DFT results

rev-vdW-DF2 predicts that the reaction Ru(PhEt)(chd)* → Ru(cyclo[CH2CHCHCHCHCH])(PhEt)* + H* on Ru(0001) precovered with 0.6 PhEt per nm² (1.59 nm² cell, PhEt: ethylbenzene, chd: 1,3-cyclohexadiene) has a C-H distance in the transition state (breaking bond) of 1.57 Å, a magnitude of the transition state's imaginary frequency (rigid slab) of 866 cm-1, a net Bader charge on the adsorbate in the transition state of -0.15 e and a zero-point correction to the forward barrier of -0.12 eV.